Calculated properties

reaction Rh(CH2CHCH2)(CO)2* → Rh(CH2CHCH2)(CO)* + CO* on Si-terminated MnP-type RhSi(011) (axes b < a < c) precovered with 7.6 CH3 per nm², surface cell area 1.58 nm² by harmonic transition-state theory on r2SCAN+rVV10//rev-vdW-DF2 (remark: the same calculation in rev-vdW-DF2 missed its lab check on clean surfaces' barriers; the barrier may be far too high, as the path may not begin at the reactant's lowest pose; the layer rearranges into a higher form than its reference, and a lower one may exist; the search may have missed a lower arrangement of the layer; may be too fast, as any rise to the separated fragments isn't counted) -> log10 of the probability of reaction per impinging gas molecule at 300 °C, provided the layer does not block it -6.9
reaction RuCp2* → Ru(cyclo[CCHCHCHCH])(Cp)* + H* on Ru(10-15) precovered with 8.9 O per nm², surface cell area 1.69 nm² by harmonic transition-state theory on RPBE//rev-vdW-DF2 (remark: the layer has a lower arrangement that the search missed; the layer rearranges into a higher form than its reference, and a lower one may exist; the search may have missed a lower arrangement of the layer; may be too fast, as any rise to the separated fragments isn't counted) -> log10 of the probability of reaction per impinging gas molecule at 300 °C, provided the layer does not block it -20.3
transfer of one oxygen atom from HCOOH* to the surface, leaving CHOH*, on Ir(111) initially covered with 1.2 EtCp groups/nm², surface cell area 1.61 nm² by harmonic transition-state theory on r2SCAN+rVV10//rev-vdW-DF2 (remark: the same calculation in rev-vdW-DF2 missed its lab check on clean surfaces' barriers; any barrier to entering the layer is left out) -> log10 of the probability of reaction per impinging gas molecule at 300 °C, provided the layer does not block it -3.9
elementary step Si$_{2}$Cl$_{6}$* → SiCl$_{2}$SiCl$_{3}$* + Cl* on CoSi(100) (Co/Si termination, CH$_{2}$CHCH$_{2}$ precoverage 2.6 nm⁻²), surface cell area 1.17 nm² by harmonic transition-state theory on rev-vdW-DF2 (remark: this method missed its lab check on clean surfaces' barriers; may be too fast, as any rise to the separated fragments isn't counted) -> log10 of the probability of reaction per impinging gas molecule at 300 °C, provided the layer does not block it 0.0
MoO$_{2}$Cl$_{2}$(ads) → MoOCl$_{2}$(ads) + O(ads) on Mo(321) at a CH$_{3}$ precoverage of 7.2 nm⁻², surface cell area 1.11 nm² by harmonic transition-state theory on r2SCAN+rVV10//rev-vdW-DF2 (remark: the same calculation in rev-vdW-DF2 missed its lab check on clean surfaces' barriers; the saddle has no imaginary mode on a rigid slab; the layer rearranges into a higher form than its reference, and a lower one may exist; the search may have missed a lower arrangement of the layer; may be too fast, as any rise to the separated fragments isn't counted) -> log10 of the probability of reaction per impinging gas molecule at 300 °C, provided the layer does not block it 0.0
elementary step RhCl(PF3)2* + * → Rh(PF3)2* + Cl* on Rh(100) by harmonic transition-state theory on RPBE//rev-vdW-DF2 (remark: it probably has a faster way to split) -> log10 γ at 300 °C, γ = reaction probability per gas-surface collision 0.0
elementary step RhCl(CO)$_{2}$* → Rh(CO)$_{2}$* + Cl* on RhAl(110) (Al/Rh termination, CH$_{3}$ precoverage 5.9 nm⁻²), surface cell area 1.01 nm² by harmonic transition-state theory on r2SCAN+rVV10//rev-vdW-DF2 (remark: the same calculation in rev-vdW-DF2 missed its lab check on clean surfaces' barriers; any barrier to entering the layer is left out; no saddle, as the path falls straight to the products; may be too fast, as any rise to the separated fragments isn't counted) -> log10 of the probability of reaction per impinging gas molecule at 300 °C, provided the layer does not block it 0.0
dissociation of adsorbed Si$_{3}$H$_{8}$ into adsorbed SiH$_{3}$SiH$_{2}$SiH$_{2}$ and H on the Br-covered, Si-terminated NbSi$_{2}$(10$\bar{1}$2) surface (6.5 Br nm⁻²), surface cell area 1.53 nm² by harmonic transition-state theory on RPBE//rev-vdW-DF2 (remark: the surface itself rearranges; the layer rearranges into a higher form than its reference, and a lower one may exist; the barrier may be far too high, as the top wasn't joined to the reactant; getting through the layer probably has a higher barrier; no saddle, as the path falls straight to the products) -> log10 of the probability of reaction per impinging gas molecule at 300 °C, provided the layer does not block it -16.6